Calculated properties

4H-silicon carbide (P63mc), boron-chlorine pair (B_{Si}–Cl_{C}), 4H polytype, charge +2, on the Si site with 4 C at 1.88 to 1.89 Å and the C site with 4 Si at 1.88 to 1.90 Å, atom: Cl with 3 Si at 2.24 to 2.25 Å and 1 B at 2.37 Å, part of the defect; r2SCAN ΔSCF (remark: such values missed their lab check, which had only other elements); core-level Cl 2p binding-energy shift (relative to Cl on C's site at charge +3): -0.70 eV; initial-state part of the Cl 2p shift (relative to Cl on C's site at charge +3): -0.77 eV; final-state (screening) part of the Cl 2p shift (relative to Cl on C's site at charge +3): 0.07 eV
cuprite cuprous oxide, chlorine-chlorine pair (Cl_{O}–Cl_{O}), charge 0, atom: Cl with 6 Cu at 2.33 to 2.75 Å and 1 O at 2.84 Å, part of the defect; r2SCAN ΔSCF (remark: such values missed their lab check, which had only other elements; less sure, as charge may have moved towards the hole); core-level Cl 2p binding-energy shift (relative to Cl on O's site at charge +1): -3.11 eV; final-state (screening) part of the Cl 2p shift (relative to Cl on O's site at charge +1): -0.07 eV